Calculated properties

| Formula | Space group | Theory | Formation energy [eV per atom] |
|---|---|---|---|
| ScYO3 | R-3c | r2SCAN | -3.58 |